First-principles data

DFT (PBEsol) run on BaPtBiO6 (space group P312), neutral Cu interstitial, 27-atom cell finished: near-Fermi-level density of states (DOS, window half-width ≈ 0.4 eV) = 0.355 states/eV per atom
DFT-LDA run on monoclinic HfSnPt2S8 (hafnium tin platinum sulfide) (space group #8), bismuth replacing tin (Bi_{Sn}), 1 in 4 finished: cell spin magnetic moment = 0.958 μB, largest on-site spin moment = 0.090 μB
v2-sregTM run on trigonal Co2AlSi2 (cobalt aluminum silicide) (space group #164), (10-10) surface plane, 10.1 Å film finished: work function φ = 4.81 eV
DFT-LDA run on trigonal Al4In2P5As (space group #156) finished: Voigt–Reuss–Hill shear modulus = 39.87 GPa, Young's modulus (Voigt–Reuss–Hill average) = 102.7 GPa, elastic modulus C11 = 138.0 GPa, elastic modulus C12 = 57.20 GPa
hybrid DFT (HSE06) run on trigonal FeBaO6I (space group #149), neutral barium interstitial (Ba_{i}), 27-atom cell, from the pure elements (remark: not the ground state; doubtful: it includes the strain energy of another functional's geometry) finished: E_form = -1.73 eV
hybrid DFT (HSE06) run on orthorhombic Y4CN (space group #74), (110) surface plane, 10.0 Å film finished: near-Fermi-level density of states (DOS, window half-width ≈ 0.2 eV) = 0.538 states/eV per atom
DFT (PBEsol) run on tetragonal Mg-Sc-Ag compound Mg4Sc3Ag (space group #123), (110) surface plane, 4.9 Å film finished: specific surface energy = 1.05 J/m²
DFT (r2SCAN) run on monoclinic Pd3Te4 (palladium telluride) (space group #12) finished: unit-cell parameter a = 13.21 Å, unit cell dimension b = 4.180 Å, lattice constant c = 7.009 Å
optB88-vdW run on WP2 (space group C2/m), (010) surface, 9.4 Å film (remark: doubtful: it includes the strain energy of another functional's geometry) finished: specific surface energy = 1.94 J/m²
Hartree-Fock run on BaSrMgS2I2 (space group I4mm) finished: volume per atom = 34.5 Å³/atom
DFT (PBEsol) run on tetragonal Cs3MnI5 (cesium manganese iodide) (space group #140), neutral iodine vacancy (V_{I}) (next to 6 Cs), 36-atom cell finished: cell spin magnetic moment = 19 μB, largest on-site spin moment = 4.174 μB
r2SCAN+D3(BJ) run on SeS (space group P212121), Sb substituting for Se (site 2 of 2), 1 in 16 finished: cell spin magnetic moment = 1 μB, largest on-site spin moment = 0.272 μB
DFT (r2SCAN) run on tetragonal Ba-Mg-Bi compound BaMg2Bi2 (space group #139) finished: formation enthalpy = -0.77 eV per atom
MACE-MPA-0 (machine-learned potential) run on hexagonal Sr-Au-In compound SrAu2In (space group #194) finished: volume per atom = 25.4 Å³/atom
PET-OMat-S (machine-learned potential) run on triclinic Sc-Hf-Zr compound Sc8Hf2Zr (space group #2) finished: Voigt–Reuss–Hill shear modulus = 22.44 GPa, Young's modulus (Voigt–Reuss–Hill average) = 59.79 GPa, Poisson's ratio from the Hill-averaged bulk and shear moduli = 0.332, aggregate compressional wave velocity VP = 4.184 km/s, polycrystalline shear wave velocity = 2.096 km/s, θD from the mean sound velocity = 243.1 K
DFT (PBEsol) run on monoclinic Cd2Ge2P3As (space group #5), carbon replacing arsenic (C_{As}), 1 in 4 (remark: doubtful) finished: substitution energy = 2.77 eV